First-principles data

K2Na2PbO4 (C2/m) by r2SCAN50 -> computed smallest direct gap 5.122 eV
Sn2Cd3SSe4 (R3m) by HSE06 (remark: doubtful) -> computed band gap 0.4 eV
Nb4CuIn (I422) by PBEsol -> elastic constant C33 265.9 GPa, elastic constant C44 83.89 GPa, Poisson's ratio (Hill average) 0.318, longitudinal speed of sound in a polycrystal 5.511 km/s, transverse speed of sound in a polycrystal 2.847 km/s, elastic Debye temperature 366.1 K
BaCa3ZnAg (Imm2) by PET-OMAD-S (machine-learned potential) -> formation energy -0.1 eV per atom